## amorphous As20Sb20Te60
r²SCAN+D3 results
remark: a learned potential made the glass
computed gap without tail states: 0.996 eV

## amorphous Ge31As9Se60
HSE06 hybrid DFT results
remark: a learned potential made the glass
computed gap without tail states: 2.139 eV

## glassy Se-As-Si (36 at.% As and 8 at.% Si, balance Se)
r²SCAN+D3 results
remark: a learned potential made the glass
computed gap without tail states: 1.842 eV

## glassy As-Se-Te (34 at.% Se and 12 at.% Te, balance As)
HSE06 hybrid DFT results
remark: a learned potential made the glass
computed gap without tail states: 1.861 eV